Computed values

Q: What does PBE0@PBE give for a sheet of WS2 (+4.5% uniaxial strain along a shortest lattice vector, other dimensions held)?
A: The CBM depth below vacuum is 3.76 eV.